Compound	Space group	System	Functional	Remark	Result
Sc3MoCo4	#123	-	BEEF-vdW	doubtful: it includes the strain energy of another functional's geometry	formation energy from the elements -0.22 eV per atom
FeAg2CuO4	#10	-	DFT-PBEsol	-	volume per atom 11.5 Å³/atom
Bi2OTe2	P4/nmm	at 2 GPa	HSE06+D3(BJ)	-	theoretical Eg (direct) 1.113 eV
CaZn2O3	#156	at 6 gigapascals	rigid-ion Morse (force field)	-	volume per atom 13.0 Å³/atom